Calculated properties

Task: estimate the optB88-vdW result for monoclinic PbSn4SeTe4 (space group Cm, #8) (remark: doubtful: it includes the strain energy of another functional's geometry).
Answer: energy relative to the composition-weighted average of Pb5SeTe4 and Sn5SeTe4 in their C2/m forms 2.230 meV/atom